| Crystal | System | Method | Rh-O distance in the transition state (breaking bond) [Å] | Magnitude of the transition state's imaginary frequency (rigid slab) [cm-1] | Net Bader charge on the adsorbate in the transition state [e] | Zero-point correction to the forward barrier [eV] |
|---|---|---|---|---|---|---|
| the reaction RhCl(CO)2* → RhCl(CO)* + CO* on Rh(211) precovered with 5.6 Al per nm² | 1.07 nm² cell | rev-vdW-DF2 | 2.61 | 55 | -1.64 | -0.01 |